DFT results

Q: What does r2SCAN+rVV10 give for an unsupported (110) nanosheet comprising 8 cationic layers of m-Hf$_{0.5}$Zr$_{0.5}$O$_{2}$ (P21/c) (alternately stacked Hf and Zr planes, 2 F replacing one O at a coverage of 3 substitution(s) per 38 Å² cell on each face) (remark: not checked against measurements)?
A: The surface stress component parallel to the 5.27 Å lattice vector (positive = tensile) is -0.63 N/m, the transverse surface stress (90° to the 5.27 Å cell axis, tensile > 0) is -1.63 N/m and the absolute in-plane shear surface stress parallel to the 5.27 Å cell edge is 0.29 N/m.